First-principles data

We ran r²SCAN on neutral Ar_i in trigonal Mn1 S2 Zr6 (space group P31m) (27-atom cell) (remark: doubtful) and found that its total spin magnetic moment of the cell is 3.593 Bohr magnetons.
We ran HSE06 on an atomically thin sheet of monoclinic ordered WSe0.5Te1.5 (space group P2/m) (1 layer) (remark: doubtful: it includes the strain energy of another functional's geometry) and found that its formation energy per atom is -0.24 eV per atom.
When Cl_Te in a sheet of Si2 Te1 (1 in 8) is calculated with HSE06, the computed E_LUMO − E_HOMO is 0.000 eV.
When monoclinic Nb1 O10 V3 (space group Pm) is calculated with HSE06+D3, the atomic volume is 12.0 Å³/atom.